Simulation summary

| Compound | Case | Method | Remark | Result |
|---|---|---|---|---|
| OH-terminated α-cristobalite SiO2(101) with 4.9 OH nm⁻² as single silanols | reaction In-O-H* + Sn(NMe2)4 → In-O-Sn(NMe2)3* + HNMe2 (next cycle's ligand exchange; following O-H* + InMe3 → O-InMe2* + CH4 and then O-InMe2* + H2O → O-InMe(OH)* + CH4 and then O-InMe(OH)* + H2O → O-In(OH)2* + CH4; the grafted In is bonded to one O and one OH of the surface), calculated in a cell of 1.63 square nanometers | transition-state theory on r2SCAN+rVV10 | this method missed its lab check on barriers; a barrierless path may exist; a higher saddle may lie on the way; a lower path may exist; the products lie above the transition state; the starting surface has a lower form | log10 of the rate constant of crossing the barrier in s⁻¹ (from the adsorbed state, 100 °C) 6.2; log10 of the rate constant of crossing the barrier in s⁻¹ (from the adsorbed state, 200 °C) 7.7; log10 of the rate constant of crossing the barrier in s⁻¹ (from the adsorbed state, 300 °C) 8.7; log10 of the rate constant of crossing the barrier in s⁻¹ (from the adsorbed state, 400 °C) 9.3 |
| Br-terminated Ge(111) (one Br per surface Ge atom) | etch step (*Ge)2GeBr2 → the surface without it + GeBr2(g) (GeBr2 leaving; once the site has reacted with 1 HBr), computational cell spanning 1.25 nm² in the surface plane | transition-state theory on r2SCAN+rVV10 | this method missed its lab check on barriers; includes the relief of any strain from the step before; includes the strain of a crowded layer | log10 of the rate constant of crossing the barrier in s⁻¹ (25 °C) 8.2; log10 of the rate constant of crossing the barrier in s⁻¹ (250 °C) 10.6; log10 of the rate constant of crossing the barrier in s⁻¹ (600 °C) 11.8 |
| otherwise chlorine-terminated Si(001)-2×1 surface | reaction F* + H* → HF(g) (recombinative desorption) at the two atoms of one dimer (Ge-F and Ge-H), calculated in a cell of 2.36 square nanometers | transition-state theory on HSE06-D3(BJ)//r2SCAN+rVV10 | r2SCAN+rVV10 missed its lab check on barriers | log10 of the rate constant of crossing the barrier in s⁻¹ (400 °C) 0.0; log10 of the rate constant of crossing the barrier in s⁻¹ (600 °C) 3.1; log10 of the rate constant of crossing the barrier in s⁻¹ (800 °C) 5.0; log10 of the rate constant of crossing the barrier in s⁻¹ (1000 °C) 6.3 |
| otherwise hydrogen-terminated Si(001)-2×1 surface | reaction F* + H* → HF(g) (recombinative desorption) at facing atoms of two dimer rows (Si-F and Si-H), calculated in a cell of 2.36 square nanometers | transition-state theory on rev-vdW-DF2//r2SCAN+rVV10 | r2SCAN+rVV10 missed its lab check on barriers | log10 of the rate constant of crossing the barrier in s⁻¹ (400 °C) -8.6; log10 of the rate constant of crossing the barrier in s⁻¹ (600 °C) -3.5; log10 of the rate constant of crossing the barrier in s⁻¹ (800 °C) -0.3; log10 of the rate constant of crossing the barrier in s⁻¹ (1000 °C) 1.9 |
| (0001) surface of β-Si3N4 covered with NH2 (6.0 nm⁻²) and NH (6.0 nm⁻²) | reaction Si-N-H* + AlCl3 → Si-N-AlCl2* + HCl (next cycle's ligand exchange; following N-H* + SiCl4 → N-SiCl3* + HCl and then N-SiCl3* + NH3 → N-SiCl2(NH2)* + HCl and then N-SiCl2(NH2)* + NH3 → N-SiCl(NH2)2* + HCl and then N-SiCl(NH2)2* + NH3 → N-Si(NH2)3* + HCl; the grafted Si is bonded to one NH of the surface), calculated in a cell of 1.50 square nanometers | transition-state theory on HSE06-D3(BJ)//r2SCAN+rVV10 with a CCSD(T) cluster correction | r2SCAN+rVV10 missed its lab check on barriers; the products lie above the transition state | log10 of the rate constant of crossing the barrier in s⁻¹ (from the adsorbed state, 100 °C) 0.8; log10 of the rate constant of crossing the barrier in s⁻¹ (from the adsorbed state, 200 °C) 3.2; log10 of the rate constant of crossing the barrier in s⁻¹ (from the adsorbed state, 300 °C) 4.8; log10 of the rate constant of crossing the barrier in s⁻¹ (from the adsorbed state, 400 °C) 5.9 |